Crystal, Space group, Case, Method, Remark, Result
the third intermediate in the aqueous cleavage of the Si-O bond of SiF3-OSiH3 (a cluster model of SiO2) by F⁻, -, "4 further explicit waters, etchant at 1 mol/L, associative path; at this point: adduct", B3LYP-D4/C-PCM, -, Si–O_LG distance (LG: leaving group) 1.796 Å
Co_i in amorphous As2Se3, -, mean of per-cell minimum-energy sites, DD-PBE0 on r2SCAN geometries, not checked against measurements; a learned potential made the glass; the guest binds to a flaw of the glass in some cells, ε(+2/+1) − Ev 0.43 eV; ε(+1/0) − Ev 0.73 eV; acceptor ionization energy (0/-1) 1.14 eV
a-InGaZnO (In:Ga:Zn = 3:1:2), -, "O atom (bonded to 1 In, 1 Ga and 1 Zn; 3.91 Å from the defect) at interstitial H (charge -1; as a hydroxyl; nearest metals Ga at 2.3 Å, Zn at 2.6 Å, In at 2.7 Å, Ga at 2.8 Å and In at 2.8 Å)", r2SCAN, "not checked against measurements; a learned potential made the glass; it may ionize in a larger cell; metals trap two of the electrons, and in HSE06 such forms are almost never as stable as charge +1; without the cell's charged background, about 0.2 eV higher per unit of positive charge; with the core hole its sign may differ", initial-state contribution to the O 1s binding energy shift from the average over O atoms in the defect-free film 0.26 eV; initial-state ΔBE(O 1s) vs. the same atom without the defect 0.09 eV
gaseous Ru(CO)2(tBu-dad), -, "name: dicarbonyl(1,4-di-tert-butyl-1,4-diazabutadiene)ruthenium", G0W0@ωB97X-D3(BJ)//ωB97X-D3(BJ), not checked against measurements; a ground state's spin is unsure, "electron binding energy of occupied level 37, numbered downward from the highest with degenerate levels taken together 28.2 eV; electron binding energy of occupied level 38, numbered downward from the highest with degenerate levels taken together 34.0 eV"
Rh(100) with adsorbed CHCHCCHCCH, -, -, rev-vdW-DF2, -, shortest adsorbate-to-substrate C–Rh bond distance 1.98 Å; max. C-C bond length (adsorbate) 1.47 Å
gas-phase dissociative electron attachment e⁻ + Co(EtCp)F → Co(EtCp)⁻ + F, -, -, PBE0-D3(BJ)//ωB97X-D3(BJ), not checked against measurements, 0 K thermochemical threshold energy 4.55 eV
P63mc phase of GaN incorporating 2.7×10²¹ Ti atoms per cm³ in place of 6.25% of its Ga atoms, -, "periodic array of neutral dopants, at the undoped r2SCAN lattice, site symmetry m", r2SCAN, "the same calculation in HSE06 missed its lab check; another form is close in energy, and other methods may prefer it; dopant states pin the Fermi level, so the carrier count is an estimate", [m_opt(SOC) − m_opt(no SOC)]/m_opt(no SOC) for the rigid-band pristine host with the same number of electrons 0.0 %
diamond cubic Si, Fd-3m, "Au on Si's site next to interstitial Cr, charge -1, spin 2, about Cs symmetry, nucleus: Si with 4 Si at 2.32 to 2.36 Å, 4.83 Å from the atom with the most spin", HSE06, sensitive to the k-mesh, ∫(ρ↑ − ρ↓) dV over the atom's Voronoi cell 0.025 electrons; s-orbital spin population in the atom's PAW sphere 0.006 electrons; atomic p spin population ρp (PAW sphere) 0.006 electrons; integrated d spin density inside the atomic PAW sphere 0.002 electrons